Simulation summary

| Crystal | Method | Remark | Result |
|---|---|---|---|
| non-crystalline 42.6HfO₂-39.1TiO₂-18.3Al₂O₃ (mol%) | r2SCAN+rVV10 | a learned potential made the glass | density 5.933 g/cm³; Young's modulus 128 GPa; mean coordination of the cations 5.58; mean bond length 1.975 Å; formation energy -3.43 eV/atom |
| non-crystalline Ge₄₄Sb₁₉Se₃₇ | r2SCAN with HSE06's shift | a learned potential made the glass; this method failed a lab check: Tauc gap, between like materials | calculated Tauc gap 0.550 eV |